{"compound": "Ag2GeMoN4", "space_group": "I-4", "method": "PBEsol", "remark": "doubtful: two programs disagree under PBEsol", "formation energy [eV per atom]": 0.13}
{"compound": "SnMg2O4", "space_group": "No. 55", "method": "MACE-MPA-0 (machine-learned potential)", "formation energy [eV per atom]": -2.39}
{"compound": "La5In", "space_group": "P4/mmm", "method": "vdW-DF2", "formation energy [eV per atom]": -0.14}
{"compound": "Ba2HfPtO6", "space_group": "Fm-3m", "method": "r2SCAN", "formation energy [eV per atom]": -2.70}
{"compound": "Sn2GeSi", "space_group": "C2/m", "method": "optB86b-vdW", "remark": "doubtful: it includes the strain energy of another functional's geometry", "formation energy [eV per atom]": 0.09}
{"compound": "AuAgTi6", "space_group": "No. 200", "method": "r2SCAN", "formation energy [eV per atom]": -0.19}
{"compound": "ordered KAl0.5In0.5Te2", "space_group": "No. 121", "method": "r²SCAN+D3(BJ)-ATM", "formation energy [eV per atom]": -0.92}
{"compound": "Ta6Zr3B2C", "space_group": "No. 12", "method": "PBEsol", "formation energy [eV per atom]": -0.26}
{"compound": "Ti2SnZrTe8", "space_group": "No. 12", "method": "rVV10", "formation energy [eV per atom]": -0.52}
{"compound": "MgSiPAs", "space_group": "No. 9", "method": "PBEsol+SOC", "remark": "doubtful: it includes the strain energy of another functional's geometry", "formation energy [eV per atom]": -0.35}
{"compound": "CaCuAgIn", "space_group": "F-43m", "method": "HSE06", "formation energy [eV per atom]": -0.22}
{"compound": "Zn7S4Te3", "space_group": "No. 160", "method": "PET-OMat-S (machine-learned potential)", "formation energy [eV per atom]": -0.60}
{"compound": "V2W2CN3", "space_group": "No. 65", "method": "PET-OMat-S (machine-learned potential)", "formation energy [eV per atom]": -0.38}
{"compound": "YZrZn2", "space_group": "Amm2", "method": "PET-MAD-S 1.6 (machine-learned potential)", "formation energy [eV per atom]": -0.29}
{"compound": "Hf2VC2", "space_group": "R-3m", "method": "r²SCAN+D3(BJ)", "formation energy [eV per atom]": -0.69}
{"compound": "ordered Mg0.75Hg0.25O", "space_group": "No. 166", "method": "LDA", "formation energy [eV per atom]": -2.61}
{"compound": "SbTeCl", "space_group": "No. 186", "method": "rev-vdW-DF2", "formation energy [eV per atom]": -0.53}
{"compound": "Sn3Te2Se", "space_group": "No. 155", "method": "r2SCAN", "formation energy [eV per atom]": -0.15}
{"compound": "W2Ta", "space_group": "No. 67", "method": "PBEsol", "formation energy [eV per atom]": -0.04}
{"compound": "TaSc6O12", "space_group": "No. 148", "method": "HSE06", "formation energy [eV per atom]": -3.42}
{"compound": "AlWSe2S2", "space_group": "No. 65", "method": "SevenNet-l3i5 (machine-learned potential)", "formation energy [eV per atom]": -0.43}
{"compound": "TiCo3Zn2", "space_group": "P4/mmm", "method": "optB88-vdW", "remark": "doubtful: it includes the strain energy of another functional's geometry", "formation energy [eV per atom]": -0.22}
{"compound": "ZnCN2", "space_group": "No. 166", "method": "LDA", "remark": "doubtful: it includes the strain energy of another functional's geometry", "formation energy [eV per atom]": -0.24}
{"compound": "ZnIn2SiN4", "space_group": "No. 6", "method": "PBEsol", "formation energy [eV per atom]": -0.27}
{"compound": "GaAl3SbAs3", "space_group": "Pmm2", "method": "HSE06", "formation energy [eV per atom]": -0.50}
{"compound": "Al5Sb3O3", "space_group": "Pmm2", "method": "PBEsol", "formation energy [eV per atom]": -1.08}
{"compound": "Mg4BeSe5", "space_group": "No. 82", "method": "SCAN", "remark": "doubtful: it includes the strain energy of another functional's geometry", "formation energy [eV per atom]": -1.32}
{"compound": "InRhZrMg", "space_group": "No. 216", "method": "rSCAN", "formation energy [eV per atom]": -0.46}
{"compound": "SrPd2Ga3", "space_group": "P6/mmm", "method": "r²SCAN+rVV10", "remark": "doubtful: it includes the strain energy of another functional's geometry", "formation energy [eV per atom]": -0.66}
{"compound": "Cu3CaGe", "space_group": "No. 99", "method": "PBEsol", "formation energy [eV per atom]": -0.20}
{"compound": "SnInCuTe4", "space_group": "No. 82", "method": "MACE-MPA-0 (machine-learned potential)", "formation energy [eV per atom]": -0.25}
{"compound": "Ba2CuAu", "space_group": "R3m", "method": "rev-vdW-DF2", "formation energy [eV per atom]": -0.41}